First-principles data

Within r2SCAN+rVV10, a shorted MIM structure with TiC(001) plates and a (001)-oriented P4mm PbZr<sub>0.5</sub>Ti<sub>0.5</sub>O<sub>3</sub> insulator (17 cation planes thick, ending in (Zr,Ti)O2, ordered alloy, rock-salt TiC strained to fit the film, abrupt single-domain model) (remark: not checked against measurements; the electrode is strained by up to 7.7%) is found to have a perpendicular strain ε<sub>⊥</sub> at the centre of the film, measured from bulk with the same in-plane lattice of -0.8 %.
a zero-bias junction of FE ZrO<sub>2</sub>(001) (Pca2_1) with Ti-terminated TiN(111) on both sides (8 cation planes thick, rock-salt TiN strained to fit the film, abrupt single-domain model, polarization counted from cubic fluorite, with 1/2 N added for each outermost cation at its top interface, polarized away from the top interface) was studied in r2SCAN+rVV10 (remark: not checked against measurements), where its perpendicular strain ε<sub>⊥</sub> at the centre of the film, measured from bulk with the same in-plane lattice equals 0.2 % and its average out-of-plane polar cation–anion displacement in the bulk equals 0.29 Å.